Computed values

Formula; Space group; System; Functional; Remark; Calculated electronic band gap [eV]
tungsten diselenide; -; 2D sheet, 2L, θ = 180°, Se atop W; HSE06@PBE; -; 1.86
TiNbCuRuAl4; Pmm2; 1 + 1 superlattice; WC; -; 0.00
Ga1 In1 Se1 Te1; -; 2D sheet, 2L, θ = 180°, Te atop In; HSEsol; -; 1.67
Bi1 Sb1 Sn1 Te4; -; 2D sheet; HSEsol; doubtful: the step to a band edge, which was taken from another method's bands, may not hold here; 0.92